Simulation summary

| formula | space group | case | method | remark | ionization energy [eV] |
|---|---|---|---|---|---|
| ScGe2Sb3Te8 | Cm | atomically thin sheet, layer number N = 1 | DFT (r2SCAN) | doubtful | 4.68 |
| Cd5STe4 | R3m | (11-20) surface, 9.0 Å film | HSEsol | - | 5.98 |
| (100) K2CdGeSe4 surface | I-4 | 7.5 Å thick | hybrid DFT (HSE06) | - | 5.90 |
| (10-10) MgAgCl3 surface | P-31m | 5.7 Å thick | DFT (LDA) | - | 7.35 |
| SrMgZn2F8 | Cmmm | (100) surface, 10.1 Å film | DFT (r2SCAN) | - | 8.69 |
| ScBi3O6 | P21/c | (010) surface, 6.2 Å film | DFT (r2SCAN) | - | 5.69 |
| (11-20) CdZn4S2Se3 surface | R3m | 7.9 Å thick | hybrid DFT (HSE06) | - | 6.48 |
| InGa3AlSb5 | Cm | (010) surface, 6.6 Å film | DFT (PBEsol) | - | 4.72 |
| (010) Cs4RuO4 surface | C2/m | 6.6 Å thick | DFT (LDA) | - | 0.67 |
| Be2Zn3SSe4 | I-4m2 | (100) surface, 5.7 Å film | DFT (PBEsol) | - | 5.53 |
| (110) thortveitite-type dicobalt diphosphate surface | - | 10.0 Å thick | HSE12 | - | 8.25 |
| (110) Al2GeSe surface | I-42d | 4.1 Å thick | DFT (r2SCAN) | - | 5.38 |